Calculated properties

## the reaction Rh(CH2CHCH)(CO)2* → Rh(CO)2* + CH2CHCH* on Al/Rh-terminated RhAl(110)
optB88-vdW//rev-vdW-DF2 results
remark: this method puts whole depositions too far uphill
reaction energy (each species adsorbed separately): 0.20 eV

## methyl-terminated OSG (SiCOH) with Me/Si ≈ 0.33 (Si₃₀C₁₀O₅₅H₃₀ cell), reaction Si-CH3 + HCl → Si-Cl + CH4 of one molecule with one Si-CH3 bond, site selected for a low-lying product state, Si–C distance 1.84 Å, first shell of 3 O and 1 C for the attacked Si, 3 H and 1 Si for the leaving C, Si–C–neighbor angles 111°, 111°, 111°
r2SCAN+rVV10 results
remark: this method missed its lab check on reaction energies; the glass is a bond-switching model
reaction energy (from the free gas and the empty glass, with the by-product removed to the gas, negative if favourable): -1.03 eV

## reaction CH3C(CH2)C(CH3)CH3* → dmbd* + H* on Al-terminated RuAl(100), dmbd: 2,3-dimethylbutadiene
RPBE//rev-vdW-DF2 results
remark: not checked against measurements
reaction energy (each species adsorbed separately): -0.09 eV

## Ru(C₂H₅)Cl₃(a) → RuCl₃(a) + C₂H₅(a) on the ruthenium (0001) surface
optB88-vdW//rev-vdW-DF2 results
remark: this method puts whole depositions too far uphill
reaction energy (each species adsorbed separately): 0.29 eV

## the reaction Co(tmeda)Cl2* + SiH3* → Co(tmeda)Cl* + SiH3Cl* on Si-terminated CoSi2(111), tmeda: tetramethylethylenediamine
rev-vdW-DF2 results
remark: this method puts whole depositions too far uphill
reaction energy (each species adsorbed separately): -0.19 eV

## Si(100)-(2×1), with one H on each dimer atom, etch step H(g) → H (on its neighbour Si), with the surface's Si-Si parted (the first reaction of H• near the Si-Si back bond of (*Si)2(*SiH)SiH), 1.18 nm² cell
RPBE//r2SCAN+rVV10 results
remark: not checked against measurements
reaction energy (from the separated reactants to the product): -0.87 eV

## dissociation of adsorbed AlF into adsorbed Al and F on the Al-terminated Al₃Ta(110) surface
RPBE//rev-vdW-DF2 results
remark: this method puts whole depositions too far uphill
reaction energy (each species adsorbed separately): -0.07 eV

## breakup of surface-bound SiF₂I₂ into surface-bound SiF₂I and I fragments on (021)-oriented, Si-terminated C49 TiSi₂ (crystal axes chosen so that a < c < b)
RPBE//rev-vdW-DF2 results
remark: not checked against measurements; a pose with a barely broken bond is lower
reaction energy (each species adsorbed separately): -1.06 eV

## clean cobalt (0001) surface, reaction Ru(tmm)(CO)3 → Ru(tmm)(CO)2* + CO* (Ru(tmm)(CO)3 = tricarbonyl(trimethylenemethane)ruthenium) at a full inhibitor layer of ethanol (bound by EtOH → C2H5O* + ½ H2; 5.4 per nm²), 1.47 nm² surface unit cell
rev-vdW-DF2//r2SCAN+rVV10 results
remark: not checked against measurements; a spectator ligand has slipped on or left its metal; the inhibitors move aside, over an unknown barrier
reaction energy (from the separated reactants to the adsorbed products): 0.26 eV

## Cu₂O(100) with 5.6 bridging OH/nm² (model of native copper oxide), reaction O-H* + HfCp2Cl2 → O-Hf(C5H5)Cl2* + CpH (HfCp2Cl2 = dichlorobis(cyclopentadienyl)hafnium), 1.43 nm² surface unit cell
optB88-vdW//r2SCAN+rVV10 results
remark: not checked against measurements
reaction energy (from the separated reactants to the adsorbed products): -0.76 eV
reaction energy (from the separated reactants to the separated products): -0.82 eV
reaction energy (from the separated reactants to the separated products, with the surface annealed): -1.04 eV

## the reaction BHF* → BF* + H* on Mo(110)
r2SCAN+rVV10//rev-vdW-DF2 results
remark: not checked against measurements
reaction energy (each species adsorbed separately): -0.29 eV

## the reaction H2O* + O* → 2 OH* on Mo/Si-terminated tetragonal MoSi2(110)
RPBE//rev-vdW-DF2 results
remark: not checked against measurements
reaction energy (each species adsorbed separately): 0.09 eV

## CH₃CH₂OH* + Cl* → CH₃CH₂O* + HCl* step on the (110) surface of W
RPBE//rev-vdW-DF2 results
remark: not checked against measurements
reaction energy (each species adsorbed separately): 0.93 eV

## a-SiO₂ with a surface OH coverage of 4.1 per nm², reaction O-H* + Zr(NMe2)4 → O-Zr(NMe2)3* + HNMe2 (Zr(NMe2)4 = tetrakis(dimethylamido)zirconium) at a full inhibitor layer of acetic acid (bound by AcOH + OH* → C2H3O2* + H2O; 3.4 per nm²), 1.45 nm² surface unit cell
r2SCAN+rVV10 results
remark: not checked against measurements; one patch of a glass that a learned potential made; the slab has a lower form
reaction energy (from the separated reactants to the adsorbed products): -1.39 eV
reaction energy (from the separated reactants to the separated products): -1.14 eV

## the reaction IrH(PF3)2* → IrH(PF3)* + PF3* on Ir(111)
rev-vdW-DF2 results
remark: this method puts whole depositions too far uphill
reaction energy (each species adsorbed separately): -0.07 eV

## bare Cu(111), reaction C5H9O2* + H2O → tBuCOOH + OH* at a full inhibitor layer of pivalic acid (bound by tBuCOOH → C5H9O2* + ½ H2; 3.4 per nm²), 1.48 nm² cell
r2SCAN+rVV10 results
remark: this method missed its lab check on layers' densities and losses
reaction energy (from the separated reactants to the adsorbed products): -0.39 eV
reaction energy (from the separated reactants to the separated products): 0.64 eV
desorption energy of the gaseous product: 1.02 eV

## fragmentation of adsorbed SiBr₃CH₃ into SiBr₃ and CH₃ adspecies on Si-terminated t-WSi₂(112)
r2SCAN+rVV10//rev-vdW-DF2 results
remark: not checked against measurements
reaction energy (each species adsorbed separately): -1.41 eV

## the reaction CH3N* → CH2N* + H* on N-terminated ε-TaN(10-11)
RPBE//rev-vdW-DF2 results
remark: not checked against measurements
reaction energy (each species adsorbed separately): -0.15 eV

## otherwise clean Ge(001)-2×1 with in-plane strain ε∥ = −3.0%, reaction Cl* + H* → HCl(g) (recombinative desorption) at neighbouring atoms of two dimers in one row (Ge-Cl and Ge-H), surface cell area 2.41 nm²
RPBE//r2SCAN+rVV10 results
remark: not checked against measurements; a state with two lone dangling bonds may have a lower, spin-polarized form
reaction energy (to the separated products): 1.05 eV
reaction energy (to the adsorbed products, before desorption): 1.07 eV
desorption energy of the gaseous product: -0.02 eV

## surface reaction CCHC_ads → CHC_ads + C_ads over Rh(211)
rev-vdW-DF2 results
remark: not checked against measurements
reaction energy (each species adsorbed separately): -0.89 eV

## reaction Ir(CH3C(O)CHC(CH2)O)(acac)* → Ir(acac)* + CH3C(O)CHC(CH2)O* on Al/Ir-terminated IrAl(110), acac: acetylacetonate
r2SCAN+rVV10//rev-vdW-DF2 results
remark: this method puts whole depositions too far uphill
reaction energy (each species adsorbed separately): -0.17 eV

## the reaction Mo(NH)Cl3* → MoCl3* + NH* on Mo/N-terminated β-Mo2N(001)
rev-vdW-DF2 results
remark: this method puts whole depositions too far uphill; the program warned about an electronic state
reaction energy (each species adsorbed separately): 0.39 eV

## monoclinic ZrO₂(-111) with a bridging hydroxyl coverage of 4.5 OH/nm², reaction O-H* + BCl3 → O-BCl2* + HCl (first ligand exchange), surface cell area 1.33 nm²
HSE06-D3(BJ)//r2SCAN+rVV10 results
remark: not checked against measurements; other bonds change too
reaction energy (from the separated reactants to the separated products): -2.76 eV
reaction energy (from the separated reactants to the adsorbed products, before desorption): -3.31 eV
desorption energy of the gaseous product: 0.55 eV

## SiH₂I_ad → SiH₂_ad + I_ad on IrSi (011) (Si-terminated, axes b < a < c)
RPBE//rev-vdW-DF2 results
remark: not checked against measurements
reaction energy (each species adsorbed separately): -0.24 eV